DFT results

Task: estimate the r2SCAN+D3(BJ)-ATM result for Al substituting for Ge in a sheet of GeGaSbSe (1 in 9) (remark: doubtful).
Answer: work function Φ 5.14 eV